DFT results

According to PBEsol, cobalt antimony sulfide (CoSbS) in P2$_1$3 has a frequency of the lowest Γ-point optical mode (negative values denote imaginary frequencies) of 113.3 cm-1, a κ$_l$,avg (300 K) of 15.27 W/mK and a lattice thermal conductivity (κ$_{xx}$ + κ$_{yy}$ + κ$_{zz}$)/3 at room temperature with one isotope per element of 15.46 W/mK. When CoSbS (phase not stated) is measured, the thermal conductivity is 9.6 W/(m K) (298 K). According to HSE06, NiCu$_2$Ir$_2$ in R$\bar{3}$m (on the lattice of Ir2Cu2Pd) has a frequency of the lowest Γ-point optical mode (negative values denote imaginary frequencies) of 61.79 cm-1. At the SevenNet-l3i5 (machine-learned potential) level, In$_2$CdGeSbAs$_3$ in Cm (-1.5% uniaxial strain along [010]) shows a frequency of the lowest Γ-point optical mode (negative values denote imaginary frequencies) of 46.89 cm-1. At the PBEsol level, Hg$_2$PbTeSSe in P2$_1$ shows a frequency of the lowest Γ-point optical mode (negative values denote imaginary frequencies) of 15.24 cm-1. According to r²SCAN, BaSrAl4S4Se4 in C222 (at 6 GPa) has a frequency of the lowest Γ-point optical mode (negative values denote imaginary frequencies) of 24.90 cm-1, an average electronic part of the relative permittivity of 4.904 and a static refractive index n(0) averaged over directions of 2.214. According to r²SCAN, AlGaB$_2$P$_4$ in Pm (-0.8% biaxial strain in the (100) plane) has a frequency of the lowest Γ-point optical mode (negative values denote imaginary frequencies) of 94.66 cm-1. At the PET-OMat-S (machine-learned potential) level, CSi$_3$ in P$\bar{6}$m2 (+2.25% biaxial strain in the (0001) plane) shows a frequency of the lowest Γ-point optical mode (negative values denote imaginary frequencies) of 92.25 cm-1. At the PET-OMat-S+D3(BJ) (machine-learned potential) level, InGaSe2 in P3m1 (+4.5% shear strain between [11-20] and [0001]) shows a frequency of the lowest Γ-point optical mode (negative values denote imaginary frequencies) of 15.21 cm-1.